## BCl₂ adsorbed on the Mo(110) surface
rev-vdW-DF2 results
remark: some starts fell apart, so it may be short-lived
d_min(Cl–Mo), adsorbate Cl to surface Mo: 2.58 angstrom
d_min(B–Mo), adsorbate B to surface Mo: 2.21 angstrom
maximum Cl–B bond distance in the adsorbate: 1.94 angstrom